First-principles data

formula & symmetry & method & result \\
\hline
HfFe4Au & F-43m & DFT-r2SCAN & Hf 5d electron count per atom (filled states) 3.3; barycentre of the filled part of the Hf 5d band referenced to the Fermi energy -2.63 eV; Fe 3d electron count per atom (filled states) 6.8; barycentre of the filled part of the Fe 3d band referenced to the Fermi energy -2.49 eV; Au 5d electron count per atom (filled states) 9.5; barycentre of the filled part of the Au 5d band referenced to the Fermi energy -5.30 eV \\
Mn4AlSnC2 & P-6m2 & DFT-r2SCAN & Sn 5p electron count per atom (filled states) 2.9; barycentre of the filled part of the Sn 5p band referenced to the Fermi energy -4.68 eV; C 2p electron count per atom (filled states) 3.4; barycentre of the filled part of the C 2p band referenced to the Fermi energy -5.42 eV \\
monoclinic Ba2S2Se2Si & P2_1/m, No. 11 & r²SCAN+rVV10 & Ba 5p electron count per atom (filled states) 6.0; occupied Ba 5p band center relative to the valence band maximum -12.43 eV; Si 3p electron count per atom (filled states) 2.3; Se 4p electron count per atom (filled states) 5.0; occupied Se 4p band center relative to the valence band maximum -1.76 eV; S 3p electron count per atom (filled states) 5.1 \\
orthorhombic ordered LaGe0.5Si0.5 & Amm2, No. 38 & DFT-r2SCAN & La 5d electron count per atom (filled states) 2.2; barycentre of the filled part of the La 5d band referenced to the Fermi energy -1.91 eV; La 4f electron count per atom (filled states) 0.1; barycentre of the filled part of the La 4f band referenced to the Fermi energy -1.53 eV; Ge 4s electron count per atom (filled states) 1.3; barycentre of the filled part of the Ge 4s band referenced to the Fermi energy -8.36 eV \\